compound & space group & case & method & remark & result & experiment \\
\hline
MnPt7N16 & R-3 & - & r2SCAN meta-GGA & - & density ρ 12.29 g/cm³; energy relative to competing phases 396 meV per atom; E_coh 4.69 eV/atom & - \\
Ca3ZnAl4O10 & Pca2_1 & - & r2SCAN meta-GGA & - & net spin moment 0.00 Bohr magnetons per atom & - \\
Sc2SnO5 & C2/c & - & DD-r²SCANH with spin-orbit coupling & - & computed energy gap 5.30 eV & - \\
Er3Rh3Ga8 & Immm & - & r2SCAN meta-GGA & - & bulk modulus B_0 108 GPa & - \\
Ho5Rh2O12 & C2/m & - & HSE06 hybrid DFT & 4f levels left out & computed energy gap 0.77 eV & - \\
ScZr4S8 & R-3m & - & r2SCAN meta-GGA & - & density ρ 3.99 g/cm³; energy relative to competing phases 6 meV per atom; E_coh 5.79 eV/atom; total DOS at the Fermi energy 0.34 per eV per atom & - \\
La3Ga5SnO14 & P321 & - & HSE06 hybrid DFT & - & computed energy gap 5.18 eV & band gap = 4.6 eV (langasite family) \\
NaCl-type mercury polonide & - & - & r2SCAN meta-GGA & - & shear elastic modulus 15 GPa; modulus of elasticity in tension 41 GPa & - \\
Ni4AuAl3 & P4/mmm & (112) surface & r2SCAN meta-GGA & on (112), next to Al and Ni & H2 dissociated-state energy with the fragments next to each other (r2SCAN meta-GGA) -1.13 eV & - \\
ScPtBi & F-43m & - & r²SCAN+rVV10 & - & net spin moment 0.00 Bohr magnetons per atom & - \\
Sr4Bi2O & I4mm & Ge_Bi & r²SCAN+rVV10, against HSE06's band edges & - & acceptor CTL w.r.t. VBM 0.43 eV; distance of the deepest charge transition level from the closer band edge 0.43 eV; defect PL peak position 0.77 eV; classical carrier capture barrier ΔE_b 0.63 eV & - \\
weberite-type Sm3TaO7 & C222_1 & - & r2SCAN meta-GGA & - & average volume per atom 14.1 Å³ per atom & - \\
LiMgPdGa & F-43m & - & r²SCAN+rVV10 & - & formation enthalpy -0.55 eV/atom & - \\
HfCu4Au & F-43m & - & r2SCAN meta-GGA & - & density ρ 12.79 g/cm³; energy relative to competing phases -65 meV per atom; E_coh 4.51 eV/atom; total DOS at the Fermi energy 0.57 per eV per atom & - \\
double perovskite Sr2ScSbO6(001) slab & P2_1/c & - & band alignment (HSE06, as a correction to r²SCAN) & from the mean of two faces 1.7 eV apart & E_CBM − E_CBM(GaN) at the HSE06 level 3.02 eV; valence-band discontinuity ΔE_v seen by holes from GaN (HSE06 hybrid functional) -0.44 eV; HSE06 limiting barrier height from GaN at the most stable surface -0.44 eV & - \\
Na3Mg2SbS6 & C2/m & - & a calculation of effective masses (r²SCAN on HSE06's structure, without spin-orbit coupling) & - & VB1–VB2 splitting at the VBM 0.38 eV & - \\